Within r²SCAN, a substitutional Hf impurity at the Ta site in TaC (Fm$\bar{3}$m) (remark: not checked against measurements) is found to have a solution energy (against bulk Hf and bulk Ta) of -1.01 eV. A Zn interstitial in W$_{2}$C (P$\bar{3}$1m) was studied in PBEsol on r²SCAN geometries (remark: not checked against measurements), where its solution energy (against bulk Zn) equals 4.12 eV. Within optB86b-vdW on r²SCAN geometries, a substitutional Pd impurity at the Ru site in Al$_{3}$Ru$_{2}$ (I4/mmm) (rich limits set by the pure elements or spontaneous vacancies, ignoring other compounds) (remark: not checked against measurements) is found to have a solution energy (Ru-rich, Pd from bulk Pd) of -0.39 eV and a solution energy (Al-rich, Pd from bulk Pd) of -2.06 eV. Within r²SCAN, a substitutional Cu impurity at the Nb site in Al$_{3}$Nb (I4/mmm) (rich limits set by the pure elements or spontaneous vacancies, ignoring other compounds) (remark: not checked against measurements) is found to have a solution energy (Nb-rich, Cu from bulk Cu) of 2.55 eV and a solution energy (Al-rich, Cu from bulk Cu) of 0.63 eV. Sc on Ti's site in TiSi (Pnma) (rich limits set by the pure elements or spontaneous vacancies, ignoring other compounds) was studied in optB86b-vdW on r²SCAN geometries (remark: not checked against measurements), where its solution energy (Ti-rich, Sc from bulk Sc) equals 0.13 eV and its solution energy (Si-rich, Sc from bulk Sc) equals -1.42 eV. Within r²SCAN+rVV10 on rescaled r²SCAN geometries, Cl trapped at a vacancy of N in VN (P-6m2) (Cl next to 6 V and 8 N, including the vacancy's formation, Cl taken from HCl with release of H2, removed N referred to the pure element) (remark: not checked against measurements) is found to have a solution energy (without zero-point energy) of 5.15 eV and a solution energy (with zero-point energy from r2SCAN) of 5.19 eV. Within r²SCAN, a substitutional La impurity at the Ni site in Ni$_{3}$Si (Pm$\bar{3}$m) (rich limits set by the pure elements or spontaneous vacancies, ignoring other compounds) (remark: not checked against measurements) is found to have a solution energy (Ni-rich, La from bulk La) of 4.46 eV and a solution energy (Si-rich, La from bulk La) of 3.88 eV. Within r²SCAN, an extra Sn atom in amorphous Ti47N33O20 (relaxed from the largest voids, mean over sites) (remark: not checked against measurements; a learned potential made the glass) is found to have a solution energy (against bulk Sn) of 1.97 eV. an extra Sb atom in amorphous La2O3 (charge +3, Fermi level at mid-gap, mean over cells' lowest sites) was studied in PBEsol on r²SCAN geometries (remark: not checked against measurements; a learned potential made the glass; the glass settled further in some cells; this method may prefer other sites), where its solution energy (against bulk Sb) equals -0.62 eV and its solution energy (against a free Sb atom) equals -3.72 eV. A substitutional In dopant in Re (P6$_{3}$/mmc) was studied in PBEsol on r²SCAN geometries (remark: not checked against measurements), where its solution energy (against bulk In) equals 1.66 eV. A F interstitial in CoSi$_{2}$ (Fm$\bar{3}$m) (most stable site, F taken from HF with release of H2) was studied in RPBE on rescaled r²SCAN geometries (remark: not checked against measurements), where its solution energy (without zero-point energy) equals 2.42 eV and its solution energy (with zero-point energy from r2SCAN) equals 2.36 eV. a single interstitial Ag atom in a-InGaZnO$_{4}$ (charge +2, Fermi level at mid-gap, mean over cells' lowest sites) was studied in HSE06 on r²SCAN geometries (remark: not checked against measurements; a learned potential made the glass), where its solution energy (against a free Ag atom) equals -1.98 eV. Within RPBE on r²SCAN geometries, Cd on Ti's site in TiB2 (P6/mmm) (remark: not checked against measurements; may not be converged with the cell's size) is found to have a solution energy (against bulk Cd and bulk Ti) of 6.69 eV. Within r²SCAN+rVV10 on rescaled r²SCAN geometries, an I interstitial in CoSi (P2$_{1}$3) (most stable site, I takes a site of Si and pushes that atom out, I next to 6 Co and 7 Si, one Si atom moved from its own site to a site of Co, host Co displaced off the lattice sites, I taken from HI with release of H2) (remark: not checked against measurements; the small cell strains the interstitial, raising its energy) is found to have a solution energy (without zero-point energy) of 12.21 eV and a solution energy (with zero-point energy from r2SCAN) of 12.23 eV. Within PBE0-D3(BJ) on r²SCAN+rVV10 geometries, one Kr atom in amorphous phase of La$_{2}$Si$_{2}$O$_{7}$ (at one cell's lowest site, centred 2.61 Å from the nearest atom of the undisturbed glass, closest contact Kr to O 2.85 Å) (remark: not checked against measurements; a learned potential made the glass) is found to have a solution energy (from the free gas, negative if bound) of 0.37 eV. Within PBEsol on rescaled r²SCAN geometries, C bound to the Ta vacancy in TaN (P$\bar{6}$2m) (the lowest of the inequivalent Ta sites, C next to 1 N, host N displaced off the lattice sites, including the vacancy's formation, C taken from CH4 with release of H2, removed Ta referred to the pure element) (remark: not checked against measurements; a site further from the vacancy may bind it more) is found to have a solution energy (without zero-point energy) of 7.02 eV and a solution energy (with zero-point energy from r2SCAN) of 6.49 eV. Al on Rh's site in RhSi (Pnma) (rich limits set by the pure elements or spontaneous vacancies, ignoring other compounds) was studied in optB86b-vdW on r²SCAN geometries (remark: not checked against measurements), where its solution energy (Rh-rich, Al from bulk Al) equals 1.59 eV and its solution energy (Si-rich, Al from bulk Al) equals 0.02 eV. a single interstitial La atom in a-Al$_{3}$O$_{3}$N (charge +1, Fermi level at mid-gap, mean over cells' lowest sites) was studied in DD-PBE0 on r²SCAN geometries (remark: not checked against measurements; a learned potential made the glass), where its solution energy (against a free La atom) equals -4.87 eV. A substitutional Sn impurity at the Pt site in Al$_{2}$Pt (Fm$\bar{3}$m) was studied in optB86b-vdW on r²SCAN geometries (remark: not checked against measurements), where its solution energy (against bulk Sn and bulk Pt) equals 2.76 eV. Within HSE06 on r²SCAN geometries, an extra Rh atom in amorphous Na2Si2O5 (charge -1, Fermi level at mid-gap, mean over cells' lowest sites) (remark: not checked against measurements; a learned potential made the glass) is found to have a solution energy (against a free Rh atom) of -0.51 eV. B bound to the Si vacancy in TiSi$_{2}$ (Cmcm) (the lowest of the inequivalent Si sites, B next to 2 Si and 6 Ti, including the vacancy's formation, B taken from α-rhombohedral B, removed Si referred to the pure element) was studied in r²SCAN (remark: not checked against measurements), where its solution energy (without zero-point energy) equals 0.33 eV. Within RPBE on rescaled r²SCAN geometries, a P interstitial in AlNi$_{3}$ (Pm$\bar{3}$m) (most stable site, P next to 6 Ni, P taken from PH3 with release of H2) (remark: not checked against measurements; run without spin, though r2SCAN would give the crystal moments) is found to have a solution energy (without zero-point energy) of 0.37 eV and a solution energy (with zero-point energy from r2SCAN) of 0.24 eV. Within optB86b-vdW on r²SCAN geometries, a substitutional Pd impurity at the Mo site in MoN (Pnma) (rich limits set by the pure elements or spontaneous vacancies, ignoring other compounds) (remark: not checked against measurements; the perfect host can distort, which makes this less sure) is found to have a solution energy (Mo-rich, Pd from bulk Pd) of 2.93 eV and a solution energy (N-rich, Pd from bulk Pd) of 1.85 eV. a single interstitial Ir atom in a-La$_{2}$O$_{3}$ (charge +3, Fermi level at mid-gap, mean over cells' lowest sites) was studied in r²SCAN (remark: not checked against measurements; a learned potential made the glass; the glass settled further in some cells), where its solution energy (against bulk Ir) equals 2.18 eV and its solution energy (against a free Ir atom) equals -4.92 eV. A substitutional Sb impurity at the Si site in ZrSi$_{2}$ (Cmcm) (the lowest of the inequivalent sites) was studied in optB86b-vdW on r²SCAN geometries (remark: not checked against measurements), where its solution energy (against bulk Sb and bulk Si) equals 0.87 eV. A substitutional Ti impurity at the Si site in RuSi (Pm$\bar{3}$m) was studied in PBEsol on r²SCAN geometries (remark: not checked against measurements), where its solution energy (against bulk Ti and bulk Si) equals -0.63 eV. Within RPBE on r²SCAN geometries, a single interstitial Nb atom in a-Ru$_{50}$Ti$_{50}$ (relaxed from the largest voids, mean over sites) (remark: not checked against measurements; a learned potential made the glass) is found to have a solution energy (against bulk Nb) of 0.24 eV and a solution energy at the easiest hop's saddle (against bulk Nb) of 1.46 eV. Within optB86b-vdW on r²SCAN geometries, Bi on B's site in HfB2 (P6/mmm) (rich limits set by the pure elements or spontaneous vacancies, ignoring other compounds) (remark: not checked against measurements; may not be converged with the cell's size) is found to have a solution energy (Hf-rich, Bi from bulk Bi) of 9.81 eV and a solution energy (B-rich, Bi from bulk Bi) of 11.38 eV. A substitutional Fe dopant in Ta (Im$\bar{3}$m) was studied in RPBE on r²SCAN geometries (remark: not checked against measurements), where its solution energy (against bulk Fe) equals 0.11 eV. a single interstitial Mo atom in a-MgAl$_{2}$O$_{4}$ (charge +4, Fermi level at mid-gap, mean over cells' lowest sites) was studied in HSE06 on r²SCAN geometries (remark: not checked against measurements; a learned potential made the glass), where its solution energy (against a free Mo atom) equals -2.86 eV. Within RPBE on r²SCAN geometries, a substitutional Hf impurity at the Zr site in ZrB$_{2}$ (P6/mmm) (rich limits set by the pure elements or spontaneous vacancies, ignoring other compounds) (remark: not checked against measurements; may not be converged with the cell's size) is found to have a solution energy (Zr-rich, Hf from bulk Hf) of 0.05 eV and a solution energy (B-rich, Hf from bulk Hf) of -2.94 eV. Within PBEsol on r²SCAN geometries, a substitutional In impurity at the C site in Mo$_{2}$C (Pbcn) (remark: not checked against measurements) is found to have a solution energy (against bulk In and diamond) of 7.86 eV.